Calculated properties

| formula | case | functional | remark | net Rh atom uptake per ALD cycle at 200 °C [atoms/nm²] |
|---|---|---|---|---|
| AB-type thermal ALD of Rh on Rh(211) (A = [RhCl(CO)2]2, B = O3) | doses: 10 Pa for 2 s then 100 Pa for 10 s, with 5 s purges | a mean-field microkinetic model on optB88-vdW//rev-vdW-DF2 (worse than guessing on published processes) | this model missed its lab check; every site acts as a step edge in the model; the model has no sink for the precursor's carbon, so any that stays limits growth; crowding rests on a rough rule; saturation is unsure, as dense layers rebuild the surface; no growth of Rh, with solid RhO2 favoured; that may be false, as this functional puts deposition too far uphill | 0.00 |